First-principles data

rVV10 predicts that the (11-20) facet of tantalum tin selenide (TaSnSe2) in P-6m2, no. 187 (10.2 Å slab) (remark: doubtful: it includes the strain energy of another functional's geometry) has an E_surf of 0.94 J m-2.
PBEsol gives the (010) facet of lanthanum palladium germanide (La2PdGe2) in C2/m, no. 12 (8.8 Å slab) an E_surf of 1.28 J m-2.
r2SCAN+SOC predicts that the (110) surface of CaPtPdIn in F-43m (4.7 Å film) has an E_surf of 0.60 J m-2.
SevenNet-0 (machine-learned potential) gives the (100) facet of intermetallic IrPt in P4/nmm, no. 129 (8.2 Å slab) an E_surf of 2.27 J m-2.
HSE12s+SOC gives the (010) facet of HgCu2SiS3Se in Cm, no. 8 (11.6 Å slab) (remark: doubtful: it includes the strain energy of another functional's geometry) an E_surf of 0.42 J m-2.
r2SCAN predicts that the (010) facet of rubidium potassium nitride (RbKN4) in C2/m, no. 12 (8.9 Å slab) has an E_surf of 0.30 J m-2.
HSE06 gives the (001) facet of intermetallic ScAu8Ga2 in C2/m, no. 12 (19.4 Å slab) (remark: doubtful: it includes the strain energy of another functional's geometry) an E_surf of 0.79 J m-2.
r2SCAN predicts that the (100) facet of SrB2C2 in P4/mbm, no. 127 (5.4 Å slab) has an E_surf of 1.97 J m-2.